Simulation summary

Calculations on ordered In0.25Al0.75P in I-42m with HSE06 hybrid DFT yield a heat of formation of -0.63 eV per atom.

With HSE06 hybrid DFT, we obtain for ordered In0.5Ga0.5S in R3m a heat of formation of -0.66 eV per atom.

With r²SCAN+rVV10, we obtain for Ta2NbN4 in I4/mmm a heat of formation of -1.27 eV per atom.

With r2SCAN meta-GGA, we obtain for MgZnNBr in Pna21 a heat of formation of -0.87 eV per atom.

With r²SCAN+rVV10, we obtain for BaLaThCu2AuBi4 in Cc a heat of formation of -0.71 eV per atom.

Calculations on Hf2Ti4Os5Hg in P4/mmm with DFT (PBEsol) yield a heat of formation of -0.58 eV per atom.

Calculations on SiF2 in Cmcm with HSE06 hybrid DFT yield a heat of formation of -2.56 eV per atom.

Calculations on LiAgAl2Te4 in Pc with r2SCAN meta-GGA yield a heat of formation of -0.65 eV per atom.

Calculations on KZnCrO4F in Pna21 with r2SCAN meta-GGA yield a heat of formation of -2.11 eV per atom.

With DFT (PBEsol), we obtain for Sc4O3 in Cmmm a heat of formation of -2.64 eV per atom.

Calculations on In3S4 in Fd-3m with r²SCAN+rVV10 yield a heat of formation of -0.68 eV per atom.

With r²SCAN+rVV10, we obtain for Ca2SnGeTe4 in Pm a heat of formation of -1.02 eV per atom.